First-principles data

zinc-blende GaAs (F-43m), Be on Ga's site next to a vacancy of As, charge 0, atom: Be with 3 As at 2.21 Å, part of the defect / PBEsol ΔSCF on r2SCAN geometries (remark: such values missed their lab check, which had only other elements; one k-point can split like atoms by about 0.3 eV; less sure, as charge may have moved towards the hole) / core-level Be 1s binding-energy shift (relative to Be on Ga's site at charge -1) 0.68 eV